Calculated properties

[r²SCAN] CO2 (space group Fm-3m) (remark: doubtful: it includes the strain energy of another functional's geometry): ΔE relative to R-3c = 3883 meV/atom